Calculated properties

When Pb at the Mg position in tetragonal Mg2WRh3 (space group #123) (1 in 8) is calculated with r²SCAN, the electronic DOS in a window of about ±0.4 eV centered on the Fermi energy is 0.539 states/eV per atom.

When hexagonal ZrNb2N3 (space group #187) is calculated with v2-sregTM, the electronic DOS in a window of about ±0.4 eV centered on the Fermi energy is 0.304 states/eV per atom.

When S at the Te position in rhombohedral NiTe (space group #160) (1 in 15) is calculated with mBEEF, the electronic DOS in a window of about ±0.4 eV centered on the Fermi energy is 0.523 states/eV per atom.

We ran BEEF-vdW on Rh at the Ir position in monoclinic SrCa2LaIr (space group #10) (1 in 6) and found that its electronic DOS in a window of about ±0.4 eV centered on the Fermi energy is 0.778 states/eV per atom.

When tetragonal Nb5Mn (space group #123) is calculated with BEEF-vdW, the electronic DOS in a window of about ±0.4 eV centered on the Fermi energy is 1.010 states/eV per atom.

We ran HSE on Ta2Ru3Co3 (space group P-4m2) and found that its electronic DOS in a window of about ±0.4 eV centered on the Fermi energy is 0.605 states/eV per atom.

We ran GGA-PBEsol on tetragonal Ti2NbPd9 (space group #123) and found that its electronic DOS in a window of about ±0.4 eV centered on the Fermi energy is 1.176 states/eV per atom.

We ran HSE12s on Y2RuNi3P4 (space group P-4m2) and found that its electronic DOS in a window of about ±0.4 eV centered on the Fermi energy is 0.337 states/eV per atom.

We ran GGA-PBEsol on a neutral Ga-on-Zr antisite in LaZr2Ga2 (space group I4/mmm) (25-atom cell) and found that its electronic DOS in a window of about ±0.4 eV centered on the Fermi energy is 1.020 states/eV per atom.

We ran r²SCAN on a neutral vacant Ta site (site 1 of 2) in trigonal NaBa2Ta3O9 (space group #164) (30-atom cell) and found that its electronic DOS in a window of about ±0.4 eV centered on the Fermi energy is 0.413 states/eV per atom.

We ran DFT-LDA on Mo at the Ir position in L12 NbIr3 (1 in 24) and found that its electronic DOS in a window of about ±0.4 eV centered on the Fermi energy is 0.501 states/eV per atom.

We ran HSE on LaPd (space group Pnma) and found that its electronic DOS in a window of about ±0.4 eV centered on the Fermi energy is 0.592 states/eV per atom.

We ran r2SCAN+rVV10 on Ag at the Pt position in orthorhombic Mo5RuPtAl (space group #25) (1 in 4) and found that its electronic DOS in a window of about ±0.4 eV centered on the Fermi energy is 0.576 states/eV per atom.

When a neutral vacant Cu site in tetragonal CsCu4S3 (space group #123) (32-atom cell) is calculated with HSE12s, the electronic DOS in a window of about ±0.4 eV centered on the Fermi energy is 0.413 states/eV per atom.

We ran vdW-DF on P at the S position (next to 2 Sn and 1 Ti) in monoclinic ZrTiSn2S8 (space group #10) (1 in 16) and found that its electronic DOS in a window of about ±0.4 eV centered on the Fermi energy is 0.234 states/eV per atom.

We ran MS-B86bl on Mn at the Fe position in tetragonal FePd2Au (space group #123) (1 in 8) and found that its electronic DOS in a window of about ±0.4 eV centered on the Fermi energy is 0.608 states/eV per atom, its spin polarization near the Fermi level is -50.26 %, its net spin magnetic moment per cell is 31.22 Bohr magnetons and its largest single-site spin moment (m_max) is 3.921 Bohr magnetons.